Q: What does DFT (PBE) give for rutile-type IrO2?
A: The density of states within about 0.4 eV of the Fermi energy is 0.494 states/eV per atom.

Q: What does PBE+D4 give for neutral Al(i) in tetragonal Al4Ba [I4/mmm] (25 atoms/cell)?
A: The density of states within about 0.4 eV of the Fermi energy is 0.356 states/eV per atom.